Calculations on C13H16Ru in P-1, no. 2 with r²SCAN+rVV10 yield an elastic constant C11 of 28.2 GPa, an elastic constant C12 of 8.8 GPa, an elastic constant C13 of 5.4 GPa, an elastic constant C22 of 22.5 GPa, an elastic constant C23 of 7.6 GPa and an elastic constant C33 of 25.7 GPa.